Calculated properties

formula & space group & case & theory & strain perpendicular to the (0001) plane [%] \\
\hline
Ga₃In₉Se₆TeS₅ & P31m & -1% biaxial strain in the (0001) plane & PBE+D3(BJ) & 0.610 \\